{"formula": "Im-3m Mo(100) on P4/nmm BaHBr(001)", "xc": "r2SCAN+rVV10 with HSE06 band edges", "remark": "this method failed a lab check: a barrier's change between two metals on one substrate", "n-type barrier height [eV]": 0.929, "p-type barrier height [eV]": 3.15}
{"formula": "1L-PdSe2/1L-WTeS", "xc": "r2SCAN+rVV10 with HSE06 band edges", "Ec(PdSe2) - Ec(WTeS) [eV]": 0.655}
{"formula": "ZrO2(111) [Fm-3m] on a NaYS2(0001) [R-3m] substrate", "xc": "r2SCAN+rVV10", "work of interfacial separation [J m⁻²]": 0.299, "shortest nearest-neighbor distance across the interface [angstrom]": 2.46, "interfacial dipole energy [eV]": 0.356}
{"formula": "AuSn(10-11) [P63/mmc] on a ZnP2(001) [P43212] substrate", "xc": "r2SCAN+rVV10", "shortest nearest-neighbor distance across the interface [angstrom]": 2.35, "interfacial dipole energy [eV]": 0.268}